[r2SCAN meta-GGA] amorphous In-Ga-Zn oxide (In:Ga:Zn = 1:1:2), interstitial H (charge 0; as H on metal; nearest metals Zn at 1.7 Å, Zn at 2.3 Å, In at 2.7 Å, Ga at 2.7 Å and Zn at 3.0 Å) (remark: not checked against measurements; a learned potential made the glass; this form is never the stable one in HSE06): In, Ga and H hyperfine-induced ESR width (SD of the full spectrum about its centre) = 20.2 mT, second-moment width √M2 of the full In, Ga and H ESR hyperfine envelope omitting the nucleus with the largest share of M2 = 9.4 mT, fractional spin participation ratio in a supercell of approximately 160 atoms = 0.032
[PBEsol + Landauer transport] Σ83 (735)[11-2] symmetric tilt grain boundary in bcc Mo (remark: the same calculation in r2SCAN missed its lab check): area-specific resistance = 0.784 fΩ m², mean probability of electron backscattering at the interface = 49.2 %, G/A (Landauer) = 0.6280 ×10¹⁵ S/m²